* bixbyite Y₂O₃, Al–vacancy defect pair (Al_{Y}–Va_{O}), charge -1, spin 1/2, on the Y site with 6 O at a mean 2.28 Å, about C1 symmetry, nucleus: O with 4 Y at 2.25 to 2.31 Å, 4.16 Å from the atom with the most spin: PBEsol on HSE06 geometries isotropic ¹⁷O hyperfine coupling a -5.61 MHz, axial ¹⁷O hyperfine coupling b (A∥ = a + 2b) -1.40 MHz, quadrupole coupling eQVzz/h of ¹⁷O -0.76 MHz, net spin on the atom (in its Voronoi cell) 0.024 electrons
* Fe-for-N substitution in a suspended h-BN monolayer: rev-vdW-DF2 (remark: depends on the cell's size; a lower bound, as the guest's own compounds aren't counted; not checked against measurements) formation energy when neutral (B-rich, with Fe from bcc Fe) 5.78 eV, formation energy when neutral (N-rich, with Fe from bcc Fe) 8.33 eV
* wurtzite GaN, technetium on the gallium site, charge +2, spin 1, about C3v symmetry, nucleus: Ga with 4 N at 1.94 to 1.96 Å, 5.53 Å from the atom with the most spin, mean of 3 alike: PBEsol on HSE06 geometries (remark: the isotropic part lacks core polarization) isotropic ⁶⁹Ga hyperfine coupling a 1.58 MHz, axial ⁶⁹Ga hyperfine coupling b (A∥ = a + 2b) 0.17 MHz
* AlN, Zn–vacancy defect pair (Zn_{Al}–Va_{Al}), total spin moment of 2 μB in the -2 charge state and 1 μB in the -3 charge state, with a metastable structure in the -3 charge state: HSE (remark: the pair isn't bound at some charges) transition level above valence band (-2/-3) 2.95 eV, transition level below conduction band (-2/-3) 2.64 eV
* SiBr₂Cl₂* → SiBrCl₂* + Br* on the Mo/Si-terminated (110) surface of tetragonal MoSi₂: r2SCAN+rVV10//rev-vdW-DF2 (remark: the same calculation in rev-vdW-DF2 missed its lab check; the saddle has no imaginary mode on a rigid slab; the barrier may be too low, as DFT didn't follow the whole path) activation barrier from the adsorbed reactant 0.25 eV, energy of the transition state relative to the gas-phase reactant -1.85 eV
* fluorinated monoclinic HfO2(-111), with 18.3 F per nm², after adding 6.1 HF per nm², one impact of a neutral 50 eV Ar atom, normal incidence, impact line 1.12 Å from a H atom 2.2 Å below the top and 0.58 Å from an O atom 2.9 Å below the top, slab at 0 K, at peak force on the projectile: r2SCAN molecular dynamics (remark: one trajectory, not a mean) force on the projectile 36.1 eV/Å, distance from the projectile to the nearest Hf atom 1.75 Å, depth of the projectile (below the host's highest atom, negative above it) 2.49 Å
* anatase TiO₂, Mg–H defect pair (Mg_{Ti}–Hᵢ), charge -1, C1 but nearly Cs symmetry, local vibrational mode: the highest of 2, mainly a stretch of O-H: HSE06 at r2SCAN's lattice harmonic wavenumber 3684 cm-1
* hydrogen interstitial (H_i) in a-In-Sn-Zn-O with In:Sn:Zn = 4:1:1, 150-atom cell, configuration 5: HSE (remark: a learned potential made the glass; the activation energy is too high, to judge by measurements on In-Ga-Zn oxides) long-range migration barrier from the deepest site (charge +1) 1.42 eV